Simulation summary

Calculations on Fe2PtPd (I4/mmm) with PBE yield a density of electronic states g(E) within roughly 0.4 eV on either side of the Fermi level of 0.767 states/eV per atom, a spin polarization near the Fermi level of -52.31 %, a largest on-site spin moment of 2.968 μB and a ΔE vs. Pmmm order of 0.754 meV per atom. With r²SCAN+D3(BJ), we obtain for ordered InTe0.5Se0.5 (P3m1) a bulk modulus of 24 GPa. With MS2, we obtain for B2 CuZr (remark: doubtful: it includes the strain energy of another functional's geometry) a ΔH_f of -0.13 eV per atom. With MACE-MPA-0 (machine-learned potential), we obtain for Y3TiO6 (P-62m) a ΔH_f of -3.41 eV per atom. Calculations on MoW2O9 (Cmmm) (uniaxial [001] strain of +1.5%) with r²SCAN yield an average volume per atom of 15.1 Å³ per atom. With PBEsol, we obtain for NiBi2 (C2/m) (-2.4% (001) biaxial strain) a computed electronic band gap of 0.00 eV. Calculations on In3Ga2AlN6 (Cm) (at 12 GPa) with GFN1-xTB (tight binding) yield an average volume per atom of 13.3 Å³ per atom. Calculations on Ba2NiCrO6 (P4/mmm) with HSE06 yield a computed electronic band gap of 0.00 eV. With AM05, we obtain for zinc-blende MnN (F-43m) an average volume per atom of 9.3 Å³ per atom. With LDA, we obtain for Co2Al5 (C2/m) (+1.6% (100) biaxial strain) a maximum first-shell bond length around cobalt of 2.713 Å and a strain perpendicular to the (100) plane of -1.430 %. With rev-vdW-DF2, we obtain for a nanosheet of Ge2MnS4 a largest on-site spin moment of 2.713 μB. With MACE-MPA-0 (machine-learned potential), we obtain for NiPd (P4mm) an isotropic aggregate V_S of 2.581 km s⁻¹ and an elastic-constant Debye temperature T_D of 364.0 K.